DFT results

bare copper(111), HfI4 adsorbed on a full inhibitor layer of butylphosphonic acid (bound by BuPO3H2 → PC4H10O3* + ½ H2; 5.4 per nm²), less one molecule per cell,, A = 1.48 nm², P = 10 Pa
functional: transition-state theory on optB88-vdW//r²SCAN+rVV10
remark: not checked against measurements; the reference layer relaxed to a lower form; with estimated vibrations
log10 of the equilibrium site occupancy (fraction of sites) by the intact molecule at 250 °C, neglecting reactions: -9.8

bare tungsten(110), reaction C3H7O* + H2O → iPrOH + OH* at a full inhibitor layer of isopropanol (bound by iPrOH → C3H7O* + ½ H2; 4.0 per nm²), A = 1.48 nm², P = 10 Pa
functional: transition-state theory on r²SCAN+rVV10
remark: this method missed its lab check on layers' densities and losses; includes a rearrangement of the surface; the loss may only thin the layer; the top comes before the co-reactant splits
log10 of the site-normalised net rate (s⁻¹) at 150 °C, parallel reactions not considered: -1.9
log10 of the site-normalised net rate (s⁻¹) at 250 °C, parallel reactions not considered: -0.3
log10 of the site-normalised net rate (s⁻¹) at 350 °C, parallel reactions not considered: 0.7
log10 of the site-normalised net rate (s⁻¹) at 450 °C, parallel reactions not considered: 1.3

a-SiO2 with a surface OH coverage of 4.1 per nm², reaction O-[C5H10F3Si]* + MoO2Cl2 → O-MoOCl2(O[C5H10F3Si])* at a full inhibitor layer of (dimethylamino)dimethyl(3,3,3-trifluoropropyl)silane (bound by SiMe2(C2H4CF3)(NMe2) + H* → SiC5H10F3* + C2H7N; 2.1 per nm²), 1.45 nm² surface unit cell
functional: rev-vdW-DF2//r²SCAN+rVV10
remark: not checked against measurements; one patch of a glass that a learned potential made; the slab has a lower form
final-state energy with products adsorbed, relative to reactants at infinite separation: -0.12 eV

a-HfO2 with a surface OH coverage of 6.7 per nm², reaction Hf(NMe2)4 → HfC8H24N4(H)* (in which the surface's O-H bond parts, with what it took from the surface in brackets; Hf(NMe2)4 = tetrakis(dimethylamido)hafnium) at a full inhibitor layer of butyltrihydroxysilane (bound by Si(nBu)(OH)3 + OH* → SiC4H11O3* + H2O; 4.2 per nm²), 1.19 nm² surface unit cell
functional: ωB97M-V//r²SCAN+rVV10
remark: not checked against measurements; one patch of a glass that a learned potential made; the reference layer relaxed to a lower form
final-state energy with products adsorbed, relative to reactants at infinite separation: -1.37 eV

clean TiN(100), Mo(CO)6 adsorbed on a full inhibitor layer of butylamine (bound by BuNH2 → C4H10N* + ½ H2; 5.6 per nm²), 1.78 nm² surface unit cell
functional: rev-vdW-DF2//r²SCAN+rVV10
remark: not checked against measurements; its electronic state is in doubt
molecular ΔE_ads (negative for binding): -0.26 eV

bare ruthenium(0001), reaction Hf(NMe2)4 → Hf(NMe2)3* + NMe2* (Hf(NMe2)4 = tetrakis(dimethylamido)hafnium) at a full inhibitor layer of pentanenitrile (bound by BuCN → C5H8N* + ½ H2; 2.5 per nm²), 1.57 nm² surface unit cell
functional: optB88-vdW//r²SCAN+rVV10
remark: not checked against measurements; an unconfirmed saddle; the inhibitors move aside, over an unknown barrier
transition-state level, with the zero of energy at the separated reactants: 0.50 eV
activation energy Ea referenced to the adsorbed state: 1.50 eV
inhibitor-induced shift in transition-state energy (inhibited minus uninhibited surface, each at its best site): 3.06 eV